Simulation summary

Calculations on thermal ALD of Ir on Ir(111) from Ir(CH2CHCH2)(CO)3, then CH3CH2OH (doses: 10 Pa for 2 s then 100 Pa for 10 s, with 5 s purges) with a mean-field microkinetic model on rev-vdW-DF2 (worse than guessing on published processes) (remark: this model missed its lab check; the model has no sink for the precursor's carbon, so any that stays limits growth; no growth of Ir, with solid C favoured; that may be false, as this functional puts deposition too far uphill; a gap in growth may be false, as a full layer can jam in the model) yield a net growth per cycle (GPC) of Ir at 200 °C of 0.087 atoms/nm².